First-principles data

Compound	Case	Method	Remark	Shortest edge of the pseudocubic cell [Å]	Middle edge of the pseudocubic cell [Å]	Longest edge of the pseudocubic cell [Å]
Gd-doped m-ZrO2 (P21/c), 12.5 cat% Gd, with 3.12% compensating O vacancies	lattice-matched to the polar phase's (001) plane under 0% biaxial strain, own minimum-energy orientation, cation disorder from a single Zr28Gd4O62 SQS	r2SCAN+rVV10	not checked against measurements	5.110	5.293	5.328